- monoclinic Th4SiPTe2 [No. 10]: r2SCAN+rVV10 Bader volume averaged over Th sites 24.8 Å^3, Bader volume averaged over Si sites 29.2 Å^3, Bader volume averaged over P sites 27.4 Å^3, Bader volume averaged over Te sites 37.6 Å^3
- SrAu3Sn [I4mm]: DFT (r2SCAN) Bader volume averaged over Sr sites 20.1 Å^3, Bader volume averaged over Au sites 26.6 Å^3, Bader volume averaged over Sn sites 22.3 Å^3
- Sc$_{2}$IrAu [#123]: DFT (r2SCAN) Bader volume averaged over Sc sites 10.2 Å^3, Bader volume averaged over Ir sites 25.5 Å^3, Bader volume averaged over Au sites 25.9 Å^3
- monoclinic CeH2CP2O6 [C2/m]: r2SCAN+U Bader volume averaged over Ce sites 15.2 Å^3, Bader volume averaged over H sites 5.7 Å^3, Bader volume averaged over C sites 12.9 Å^3, Bader volume averaged over P sites 3.5 Å^3, Bader volume averaged over O sites 15.7 Å^3